Simulation summary

gallium nitride [P6₃mc], cleavage through a sheet of In on Ga sites in the (10-10) plane, WZ phase, In coverage of the plane 1.51 nm⁻² = 1 per 4 primitive surface cells, cell charge q = 0, interlayer distance at the cut 1.84 Å, both surfaces Ga–N terminated | PBEsol on rescaled r2SCAN geometries (remark: not checked against measurements) | E_seg per In atom (bulk → relaxed cleavage surface, negative values weaken cohesion) -0.20 eV | relative change in relaxed cleavage energy compared with the pristine crystal -1.4 % | relaxed cleavage energy (sum over both faces) 3.50 J/m2